Simulation summary

## ytterbium indium germanide Yb2InGe2 (space group #127)
r2SCAN results
resistivity × MFP, worst axis: 20.1 ×10⁻¹⁶ Ω m²

## Pd-Au-In compound Pd3Au2In2 (space group #166)
r2SCAN results
single-crystal elastic constant C11: 191 GPa
single-crystal elastic constant C12: 122 GPa
single-crystal elastic constant C13: 58.2 GPa
single-crystal elastic constant C33: 178 GPa
single-crystal elastic constant C44: 16.8 GPa
single-crystal elastic constant C14: 20.5 GPa

## sodium titanium vanadium oxide Na3Ti2VO6 (space group #2)
HSE06 results
theoretical smallest valence-to-conduction band separation at the same k-point: 1.81 eV

## Ba2DyCu4O8 (space group Cmmm)
r2SCAN results
density of states at the Fermi level: 0.15 per eV per atom

## Sc-Zr-Rh compound Sc2ZrRh (space group #123)
r2SCAN results
logarithmic volume derivative of the magnetic moment: 0.10
modulus of hydrostatic compression: 95.1 GPa

## cobalt chromium oxide CoCrO3 (space group #148)
HSE06 results
maximum magnitude of the atomic-sphere moment μ(Cr): 2.40 Bohr magnetons

## C14H11LiO4 (space group P-1)
r2SCAN+rVV10 results
single-crystal elastic constant C44: 6.6 GPa
single-crystal elastic constant C55: 5.7 GPa
single-crystal elastic constant C66: 7.2 GPa
single-crystal elastic constant C14: -1.9 GPa
single-crystal elastic constant C15: -1.2 GPa
single-crystal elastic constant C16: 6.8 GPa

## Al2 Mo1 O10 Se2 (space group #62)
r2SCAN results
mean Bader charge on aluminum atoms: 2.60 e
mean Bader charge on molybdenum atoms: 2.74 e
mean Bader charge on selenium atoms: 2.19 e
mean Bader charge on oxygen atoms: -1.23 e

## tantalum telluride Ta7Te12 (space group #12)
r2SCAN+rVV10 results
plasma frequency ωp: 2.10 eV
RMS Fermi velocity: 3.19 ×10⁵ m/s
resistivity–mean free path product (ρλ): 36.6 ×10⁻¹⁶ Ω m²
smallest intraband plasma frequency: 1.14 eV
ωp,max: 2.44 eV
resistivity–mean free path product along the best axis: 26.6 ×10⁻¹⁶ Ω m²

## Ca-Sc-Au compound CaScAu2 (space group #123)
r2SCAN results
Vzz(Ca): 1.72 ×10²¹ V/m²
asymmetry parameter η of the Ca EFG tensor: 0.00
absolute value of the nuclear quadrupole coupling constant of calcium: 1.69 MHz
highest nuclear quadrupole resonance frequency of calcium: 0.363 MHz
Vzz(Sc): -1.49 ×10²¹ V/m²
asymmetry parameter η of the Sc EFG tensor: 0.00

## Hf2Ni12Si7 (space group P-3)
r2SCAN results
Fermi-level DOS including spin-orbit effects: 0.51 per eV per atom
SOC-corrected cohesive energy: 5.36 eV atom⁻¹

## cesium sodium vanadium bromide Cs3NaV2Br9 (space group #12)
HSE06 results
theoretical smallest valence-to-conduction band separation at the same k-point: 0.83 eV